Computed values

With LAK on r2SCAN geometries, we obtain for an H atom (of a hydroxyl; nearest O at 0.977 and 2.07 Å; its O has In at 2.07 Å (which has 6 O), In at 2.11 Å (6 O)) at an O vacancy holding two H (charge +2; as one H on metal and a hydroxyl; the missing O was bonded to 2 Ga and 2 Zn; nearest metals Ga at 1.8 Å, Ga at 1.9 Å, Zn at 2.6 Å, Zn at 3.4 Å and Zn at 3.6 Å) in low-density amorphous InGaZnO4 (5.24 g/cm³) (remark: such values missed their lab check, which had only other elements; a learned potential made the glass; includes a lasting rearrangement of the glass) a quadrupole coupling C_Q of ²H of 0.258 MHz and a field-gradient asymmetry η of 0.08.